Computed values

- rocksalt magnesium oxide, Sc on the Mg site adjacent to Ga on the Mg site, charge +1, spin 1/2, about C2v symmetry, nucleus: Sc with 6 O at 2.09 to 2.12 Å, part of the defect, 3.07 Å from the atom with the most spin: DD-PBE0 on HSE06 geometries (remark: not checked against measurements; this charge is never the stable one) quadrupole coupling eQVzz/h of ⁴⁵Sc -7.42 MHz
- HfO2 (Pca21), Sc on Hf's site, charge 0, spin 1/2, about C1 symmetry, nucleus: Sc with 7 O at 2.11 to 2.31 Å, part of the defect, 2.16 Å from the atom with the most spin: DD-PBE0 on HSE06 geometries (remark: not checked against measurements; a lower, rearranged state exists; the electron may be partly the host's own) quadrupole coupling eQVzz/h of ⁴⁵Sc 9.56 MHz
- wurtzite AlN (P63mc), B on Al's site next to Sc on Al's site, charge -1, spin 1/2, about C1 symmetry, nucleus: Sc with 5 N at 2.08 to 2.86 Å, part of the defect and with the most spin: r²SCAN on HSE06 geometries (remark: not checked against measurements) quadrupole coupling eQVzz/h of ⁴⁵Sc -21.2 MHz